amorphous InGaO_x (In/Ga = 1/2), O atom (neighbours Ga at 1.82 Å (which has 4 O), In at 2.06 Å (5 O), In at 2.12 Å (6 O)), defect-free, quenched sample 6, 1 eV broadening, energy scale calibrated to ZnO's measured peak by r²SCAN with a full core hole (remark: not checked against measurements; a learned potential made the glass) → absolute height of the 1st of 2 peaks in the oxygen K-edge absorption spectrum 0.95 Mb, absolute height of the 2nd of 2 peaks in the oxygen K-edge absorption spectrum 0.88 Mb
amorphous InGaZnO₄ quenched at 3 K/ps, O atom (neighbours Zn at 1.98 Å (which has 4 O), In at 2.08 Å (5 O), In at 2.13 Å (5 O), In at 2.54 Å (4 O); 3.09 Å from the defect) at an O vacancy (charge 0; the missing O was bonded to 3 In; nearest metals In at 1.9 Å, In at 2.0 Å, In at 2.1 Å, Zn at 2.9 Å and Ga at 3.4 Å), 1 eV broadening, energy scale calibrated to ZnO's measured peak by LAK with a full core hole on r²SCAN geometries (remark: not checked against measurements; a learned potential made the glass) → absolute height of the 1st of 4 peaks in the oxygen K-edge absorption spectrum 0.87 Mb, absolute height of the 2nd of 4 peaks in the oxygen K-edge absorption spectrum 0.95 Mb, O K-edge NEXAFS cross section at the 3rd of 4 maxima 0.71 Mb, σ_peak (O K-edge, peak 4 of 4) 0.42 Mb